Calculated properties

Crystal & Symmetry & Method & Remark & Energy of mixing from LiZnPTe4 and LiZnPSe4 in the I-4 structure [meV/atom] \\
\hline
LiZnPTeSe3 & P1 & optB86b-vdW & doubtful: it includes the strain energy of another functional's geometry & 4.969 \\